First-principles data

| Formula | Space group | System | Method | Remark | Result |
|---|---|---|---|---|---|
| PtGeO3 | Cc | Ga substituting for Ge, 25% Ga | GGA-PBEsol | - | calculated largest spacing between adjacent energy levels near the Fermi level 0.464 eV; calculated energy separation between the highest filled and lowest empty states 0.000 eV |
| Co3Au | Pm-3m, no. 221 | - | SevenNet-0 (machine-learned potential) | - | K_0 206 GPa |
| Rb2HfI3Cl3 | Fmm2, no. 42 | - | GGA-PBE | - | E_f -1.7 eV per atom |
| ordered Hf0.5Zr0.5O2 | I41/a, no. 88 | (110) facet, 5.4 Å thick | HSE06@PBE | - | CBM depth below vacuum 1.7 eV |
| chalcopyrite LiInTe2 | - | - | PBE+D3(BJ) | - | Voigt–Reuss–Hill shear modulus 12.51 GPa; Young's modulus (Voigt–Reuss–Hill average) 32.92 GPa; elastic stiffness constant C11 38.68 GPa; elastic stiffness constant C12 23.46 GPa; elastic stiffness constant C13 25.26 GPa; elastic stiffness constant C33 43.38 GPa |
| ZrTi2C3 | P-3m1 | neutral Zr vacancy, 24-atom cell, from the pure elements | GGA-PBE | - | E_form 8.5 eV |
| Zr2InC MAX phase | P63/mmc | (11-20) surface, 8.3 Å film | SevenNet-l3i5 (machine-learned potential) | - | surface energy σ 1.5 J m⁻² |
| Mg4H2O5 | P-3m1, no. 164 | 2D sheet, thickness 1 layer | HSE06@PBE | - | calculated direct gap E_g,dir 4.158 eV |
| Au3Cd | Pm-3m, no. 221 | (111) facet, 9.7 Å thick | PW91 | doubtful: it includes the strain energy of another functional's geometry | surface energy σ 0.6 J m⁻² |
| Ti2AgCu | P4mm, no. 99 | (110) facet, 8.9 Å thick | GGA-PBEsol | - | DOS near E_F (about ±0.2 eV) 0.869 states/eV per atom |
| PbBi | P4/mmm | (110) surface, 12.5 Å film | WC | doubtful: the k-mesh, or the interpolation on it, may be too coarse | DOS near E_F (about ±0.2 eV) 0.604 states/eV per atom |
| ordered TaW0.5Mo0.5S4 | Pmm2, no. 25 | - | optB88-vdW | - | DOS near E_F (about ±0.4 eV) 0.414 states/eV per atom |
| PtPdSe2S2 | P21/c | (001) surface, 8.4 Å film | HSE06@PBE | - | CBM depth below vacuum 4.7 eV |
| Bi2FeRuO6 | R3, no. 146 | - | GGA-PBE | doubtful: the cell and its end members may not have kept one structure | mixing enthalpy with respect to R3c BiRuO3 and R3c BiFeO3 -15.97 meV per atom |
| InAlO3 | R3c, no. 161 | - | LDA | - | calculated largest spacing between adjacent energy levels near the Fermi level 2.204 eV; calculated energy separation between the highest filled and lowest empty states 2.204 eV |
| ordered HfSi0.5Ge0.5O4 | P-1, no. 2 | - | SevenNet-0 (machine-learned potential) | - | average volume per atom 11 Å^3/atom |